DFT results

CuPdCaAs2 (#119) | r2SCAN | states at the Fermi level per eV per atom of its element (Ca 3d): 0.14 | states at the Fermi level per eV per atom of its element (Pd 4d): 0.24 | states at the Fermi level per eV per atom of its element (Cu 3d): 0.094 | states at the Fermi level per eV per atom of its element (As 4s): 0.031 | states at the Fermi level per eV per atom of its element (As 4p): 0.28
In5PtRh4 (#123) | r2SCAN | states at the Fermi level per eV per atom of its element (Rh 4d): 0.48 | states at the Fermi level per eV per atom of its element (Pt 5d): 0.33 | states at the Fermi level per eV per atom of its element (In 5s): 0.029 | states at the Fermi level per eV per atom of its element (In 5p): 0.18
Cu6PdMg12 (#204) | r2SCAN | states at the Fermi level per eV per atom of its element (Pd 4d): 0.075 | states at the Fermi level per eV per atom of its element (Cu 3d): 0.045
GaCu2Te2Se (#9) | r²SCAN+rVV10 | states at the Fermi level per eV per atom of its element (Cu 3d): 0.36 | states at the Fermi level per eV per atom of its element (Ga 4s): 0.016 | states at the Fermi level per eV per atom of its element (Ga 4p): 0.057 | states at the Fermi level per eV per atom of its element (Te 5s): 0.010 | states at the Fermi level per eV per atom of its element (Te 5p): 0.70 | states at the Fermi level per eV per atom of its element (Se 4p): 0.20